Computed values

crystal & space group & case & method & result \\
\hline
VGeO$_{4}$ & No. 82 & -3% [001] uniaxial strain & HSE06 & cell volume per atom 18.3 Å^3/atom \\
W$_{2}$Mo$_{2}$GeSi$_{7}$ & No. 99 & - & LDA & heat of formation -0.45 eV/atom \\
Pt$_{2}$B & No. 225 & - & PBEsol & density of states within about 0.2 eV of the Fermi energy 0.241 states/eV per atom; average band velocity magnitude at E$_{F}$ 11.40 10⁵ m/s; intraband plasma frequency ω$_{p}$ (isotropic average) 8.036 eV; direction-averaged ρλ 8.768 10⁻¹⁶ Ω m²; energy relative to the Pnnm phase 24.68 meV/atom \\
SrCa$_{3}$O$_{8}$ & No. 3 & - & r2SCAN & average electron effective mass 1.22 m_e \\